## LaCoIn₅ (space group #123)
DFT-r2SCAN results
coefficient of thermal expansion (CTE) in the a direction at 300 K: 18.5 10⁻⁶/K
axial thermal expansivity (1/b)(db/dT) at 300 K: 18.5 10⁻⁶/K
coefficient of thermal expansion (CTE) in the c direction at 300 K: 16.0 10⁻⁶/K

## YAl₃C₃ (space group #194), conduction electrons
HSE06 + spin-orbit coupling results
300 K Seebeck coefficient when doped to 1e+18 carriers per cubic centimeter: -471 μV/K
300 K Seebeck coefficient when doped to 1e+19 carriers per cubic centimeter: -276 μV/K
300 K Seebeck coefficient when doped to 1e+20 carriers per cubic centimeter: -108 μV/K
300 K Seebeck coefficient when doped to 1e+21 carriers per cubic centimeter: -31 μV/K

## Ba3Zr2VO9 (space group C2/m)
r2SCAN+U and HSE06 results
high-frequency dielectric constant ε∞: 4.70
ionic contribution to the dielectric constant: 57.0
index of refraction: 2.17
birefringence: 0.045
below-bandgap Fresnel reflectance: 0.136
electronic part of the polarisability (αel): 27.6 Å³ per formula unit

## Ti₂Pt₂InBi (space group #122), T/K = 300
DFT-r2SCAN results
κL,a: 8.7 W m⁻¹ K⁻¹
phonon thermal conductivity along b: 8.7 W m⁻¹ K⁻¹
κL,c: 8.1 W m⁻¹ K⁻¹